First-principles data

PbCuScS3 (Cmcm) / an optimally tuned hybrid with spin-orbit coupling / calculated electronic band gap 1.82 eV
FeSeS (Pmn2$_{1}$, no. 31) / HSE06 / calculated electronic band gap 1.87 eV
Tl2WO4 (C2) / HSE06 / calculated electronic band gap 4.27 eV
PbSnCl$_{2}$F$_{2}$ (Pmn2$_{1}$, no. 31) / r2SCAN+rVV10 / calculated electronic band gap 3.47 eV